TiAlO3 [R-3]; HSE06 hybrid DFT; largest local spin magnetic moment μ_spin 0.858 Bohr magnetons
LaMnBiO6 [P312, trigonal]; B1WC (remark: not the ground state); largest local spin magnetic moment μ_spin 2.825 Bohr magnetons
CdNiC2O6 [R-3, rhombohedral], +1% biaxial strain parallel to (0001); sX-LDA; largest local spin magnetic moment μ_spin 1.842 Bohr magnetons
FeHCl6 [C2/m, monoclinic], 2 GPa; HSE06 hybrid DFT; largest local spin magnetic moment μ_spin 3.081 Bohr magnetons